[r2SCAN meta-GGA] ruthenium (Fm3̄m), in shear on (001) along [100], other stresses relaxed: strain normal to the shear plane at 1.4% shear strain = 0.0 %, strain normal to the shear plane at 3.5% shear strain = 0.2 %
[r2SCAN meta-GGA] Ti₂AlC (P6₃/mmc), MAX-phase structure, in shear on (10-10) along [-12-10], other stresses relaxed: strain normal to the shear plane at 1.4% shear strain = 0.0 %, strain normal to the shear plane at 3.5% shear strain = 0.1 %, strain normal to the shear plane at 7% shear strain = 0.3 %, strain normal to the shear plane at 10.5% shear strain = 0.7 %, strain normal to the shear plane at 14% shear strain = 1.3 %, strain normal to the shear plane at 17.5% shear strain = 1.9 %